DFT results

PBEsol run on orthorhombic AuPd8Zn2 (Immm), Al-on-Zn substitution (AlZn), on 1 of 6 sublattice sites finished: substitution energy = -1.53 eV